Simulation summary

Cs2TaSBr5 (space group I4mm)
functional: HSE06
theoretical Eg (direct): 2.952 eV

scheelite-type barium tungstate (space group I4₁/a)
functional: DSH
theoretical Eg (direct): 8.290 eV

AgH₅Rb₄ (space group R3̄m), lattice fixed to that of Rb₄KH₅
functional: GW (G0W0 from r2SCAN)
theoretical Eg (direct): 2.897 eV

C₃In₂N₆ (space group C2/m), +3% strain along the [100] axis, no transverse cell relaxation
functional: r²SCAN
theoretical Eg (direct): 1.678 eV

Au₂CsRbSe₄Te₂ (space group C2)
functional: TASK
theoretical Eg (direct): 2.035 eV

As₂GeO₈Sr (space group C2/m)
functional: LDA
theoretical Eg (direct): 2.918 eV

GaNaSTe (space group Cc), lattice fixed to that of AgGaSTe
functional: HSE06
theoretical Eg (direct): 3.091 eV

rubidium niobate (RbNbO₃) (space group R3m), lattice fixed to that of KNbO₃
functional: rSCAN
theoretical Eg (direct): 3.708 eV